Calculated properties

cubic Si (Fd-3m), cleavage fracture on a (100) plane decorated with Ge_Si substitutional defects, Ge areal density 1.69 nm⁻², i.e. 1 per 4 in-plane primitive cells, uncharged cell, interlayer spacing 1.36 Å at the cut by r²SCAN => rigid separation energy (at a rigid opening of 0.25 Å) 0.277 J/m², rigid separation energy (at a rigid opening of 0.45 Å) 0.809 J/m², rigid separation energy (at a rigid opening of 0.58 Å) 1.231 J/m², rigid separation energy (at a rigid opening of 0.65 Å) 1.460 J/m², rigid separation energy (at a rigid opening of 0.9 Å) 2.240 J/m², rigid separation energy (at a rigid opening of 1.4 Å) 3.386 J/m²
cubic Cu (Fm-3m), cleavage fracture on a (111) plane decorated with S_Cu substitutional defects, S areal density 4.52 nm⁻², i.e. 1 per 4 in-plane primitive cells, uncharged cell, interlayer spacing 2.06 Å at the cut by r²SCAN => rigid separation energy (rigidly separated, far apart) 2.147 J/m²